Crystal  Symmetry  System  Method  Remark  Formation energy [eV/atom]
Ba₃SrPb₂O₈  Amm2, #38  -  DFT (LDA)  doubtful: it includes the strain energy of another functional's geometry  -2.45
Sb4Se2S3  C2/c  -  r²SCAN-L  doubtful: it includes the strain energy of another functional's geometry  -0.18
Zn₅HgSiO₈  Immm, #71  -  TM  doubtful: it includes the strain energy of another functional's geometry  -1.46
B2Al2P3Sb  Cm  -  PBEsol+D3  -  -0.17
LiTaOsSn  F-43m  -  DFT-PBEsol  -  -0.29
Pb2SeS  P-4m2  -  SevenNet-0 (machine-learned potential)  -  -0.43
Sn2Ge3S2Se3  R3m  -  DFT-PBEsol  doubtful: it relaxed to a cell whose proportions differ from the given one's by over 8%  -0.32
SnGeS₂  R3̄m, #166  -  DFT-HSE06  doubtful: it includes the strain energy of another functional's geometry  -0.20
Ta₂Pt₂S₆TeSe  Cm, #8  -  TM  doubtful: it includes the strain energy of another functional's geometry  -0.60
Sc4CSeS2  Imma  Imma order with 46% unlike pairs  PET-OMAD-S (machine-learned potential)  -  -1.64
TiCoIrAl  P4222  -  PET-OMat-S (machine-learned potential)  -  -0.76
Ag₂BiGaS₄  I4̄2m, #121  -  DFT-r2SCAN  -  -0.40